First-principles data

Q: What does r²SCAN give for an In atom (bonded to 5 O; 3.67 Å from the defect) at an O vacancy (charge +2; the missing O was bonded to 1 In and 2 Ga; nearest metals Ga at 2.1 Å, Ga at 2.2 Å, In at 2.9 Å, In at 3.3 Å and Ga at 3.4 Å) in amorphous In-Ga oxide (In:Ga = 1:2) (remark: not checked against measurements; a learned potential made the glass; without the cell's charged background, about 0.2 eV higher per unit of positive charge; with the core hole its sign may differ)?
A: The initial-state contribution to the In 1s binding energy shift from the average over In atoms in the defect-free film is 0.50 eV and the change in the atom's initial-state In 1s binding energy on introducing the defect is 0.24 eV.

Task: estimate the r²SCAN result for an In atom (bonded to 4 O and 1 H; to 5 O without the defect; 2.09 Å from the defect) at an O vacancy holding one H (charge +1; as H on metal; the missing O was bonded to 3 In and 1 Zn; nearest metals In at 2.0 Å, In at 2.3 Å, Zn at 2.6 Å, In at 2.7 Å and In at 3.6 Å) in amorphous In-Zn oxide (In:Zn = 1:3) (remark: not checked against measurements; a learned potential made the glass; without the cell's charged background, about 0.2 eV higher per unit of positive charge; with the core hole its sign may differ).
Answer: initial-state contribution to the In 1s binding energy shift from the average over In atoms in the defect-free film 0.70 eV and change in the atom's initial-state In 1s binding energy on introducing the defect 0.63 eV

Task: estimate the r²SCAN result for an In atom (bonded to 6 O; 3.69 Å from the defect) at interstitial H (charge -1; as H on metal; nearest metals Zn at 1.5 Å, Zn at 1.8 Å, Zn at 1.9 Å, Zn at 2.9 Å and Zn at 3.4 Å) in a-In–Ga–Zn–O with cation ratio In:Ga:Zn = 2:1:3 (remark: not checked against measurements; a learned potential made the glass; usually not the lowest form at this charge; includes a lasting rearrangement of the glass; without the cell's charged background, about 0.2 eV higher per unit of positive charge; with the core hole its sign may differ).
Answer: initial-state contribution to the In 1s binding energy shift from the average over In atoms in the defect-free film -0.37 eV and change in the atom's initial-state In 1s binding energy on introducing the defect 0.35 eV

Q: What does r²SCAN give for an In atom (bonded to 5 O; 3.97 Å from the defect) (the higher in shift of 2 such) at an O vacancy holding one H (charge +1; as H on metal; the missing O was bonded to 3 In and 1 Zn; nearest metals In at 1.8 Å, In at 2.0 Å, Zn at 2.2 Å, In at 2.4 Å and In at 3.4 Å) in amorphous In-Zn oxide (In:Zn = 5:1) (remark: not checked against measurements; a learned potential made the glass; includes a lasting rearrangement of the glass; without the cell's charged background, about 0.2 eV higher per unit of positive charge; with the core hole its sign may differ)?
A: The initial-state contribution to the In 1s binding energy shift from the average over In atoms in the defect-free film is 0.12 eV and the change in the atom's initial-state In 1s binding energy on introducing the defect is 0.10 eV.